DFT results

revTPSS run on α-cristobalite SiO2 [P41212, No. 92] finished: energy relative to the C2221 structure = -0.21 meV/atom